First-principles data

[HSE06] Pt7ZnSi2 (I4/mmm), (1 0 0) face, slab thickness = 7.9 Å: theoretical electronic band gap = 0.00 eV
[PBE0@PBE] Ba2TlPCl2 (P-6m2), (11-20) surface, 4.4 Å film: theoretical electronic band gap = 1.83 eV
[optPBE-vdW] LaCu2O4 (I41/a): theoretical electronic band gap = 0.00 eV
[HSE06] TaMo5Pt10 (Immm): theoretical electronic band gap = 0.00 eV
[r²SCAN] VCrCl4I2 (C2/m) (remark: not the ground state): theoretical electronic band gap = 0.59 eV
[HSEsol] La2Pd6P, film with its surfaces parallel to the (0001) planes, ~11 Å thick, indexed on the ordered crystal's axes, outermost Pd replaced by Cu: theoretical electronic band gap = 0.00 eV
[HSE06] GaGeSb (R-3m): theoretical electronic band gap = 0.00 eV
[SCAN] ordered In0.2Al0.8As0.6Sb0.4 (Cm), (0 1 0) face, slab thickness = 8.4 Å: theoretical electronic band gap = 1.23 eV
[HSE06] La2O3 (lanthanum sesquioxide) (R-3c), (0001) face, slab thickness = 5.1 Å: theoretical electronic band gap = 3.31 eV; vs experimental value: bulk La2O3 (P-3m1): band gap = 6.0 eV (approximate)
[HISS] Na2ZnPH (P21/m), (100) surface, 6.0 Å film: theoretical electronic band gap = 1.61 eV
[HSE06] AuAgCuIn (P3m1): theoretical electronic band gap = 0.00 eV
[HISS] Hf2TaSe3Te3 (Cm), 2D sheet, N = 2 layers: theoretical electronic band gap = 0.00 eV
[HSE06+D3(BJ)] SnAs (tin monoarsenide) (R3m), 2D sheet, N = 2 layers: theoretical electronic band gap = 0.98 eV
[HSE06] CrIr2Zn (P4/mmm), (1 1 0) face, slab thickness = 3.8 Å: theoretical electronic band gap = 0.00 eV
[HSE06] ZnAs2 (zinc diarsenide) (P21/c): theoretical electronic band gap = 0.90 eV; vs experimental value: band gap = 0.9 eV (298 K)
[HSE06] CsVSe3 (C2221): theoretical electronic band gap = 0.00 eV
[PBEsol] ScInAl, (11-20) film, about 14 Å thick, with Cd for the outermost Al: theoretical electronic band gap = 0.00 eV
[HISS] Mn2Fe2Co (R3m), (11-20) face, slab thickness = 4.8 Å: theoretical electronic band gap = 0.00 eV
[HSE06] SrAgIn (P-62m), (10-10) face, slab thickness = 6.7 Å: theoretical electronic band gap = 0.00 eV
[r²SCAN] Sc2Ni2Se7 (Fd-3m): theoretical electronic band gap = 0.00 eV
[HSE06] MgRhNiIn (F-43m), (1 1 0) face, slab thickness = 8.8 Å: theoretical electronic band gap = 0.00 eV
[LDA] Tl4ZrTe4 (C2/m), (1 1 0) face, slab thickness = 8.1 Å: theoretical electronic band gap = 0.87 eV
[HISS] ScPdP (P-62m), (10-10) surface, 22.6 Å film: theoretical electronic band gap = 0.00 eV
[HSE06] Co3Zn2Ge2, film with its surfaces parallel to the (0001) planes, film thickness ~13 Å, plane indexed on the ordered lattice: theoretical electronic band gap = 0.00 eV
[HISS] LiTaIrAl (F-43m), (1 1 0) face, slab thickness = 15.1 Å: theoretical electronic band gap = 0.00 eV
[HSE06] Mg4FeRh5 (P4/mmm), (1 0 1) face, slab thickness = 12.0 Å: theoretical electronic band gap = 0.00 eV
[SCAN+rVV10] CaPtGe (Imm2), (100) surface, 4.3 Å film: theoretical electronic band gap = 0.00 eV
[PBEsol] BaSnS3 (C2/m): theoretical electronic band gap = 1.62 eV
[HSE06] Pt5In, film with its surfaces parallel to the (010) planes, ~8 Å thick ({110} of the parent cubic lattice), outermost Pt replaced by Au: theoretical electronic band gap = 0.00 eV
[HSE06] YS2 (yttrium disulfide) (P21/c), (0 0 1) face, slab thickness = 15.4 Å: theoretical electronic band gap = 1.96 eV
[HSE06] MgLaCuGa2 (I-4m2): theoretical electronic band gap = 0.00 eV
[optB88-vdW] Ta2RuN3 (P-62m), (10-10) surface, 17.7 Å film: theoretical electronic band gap = 0.00 eV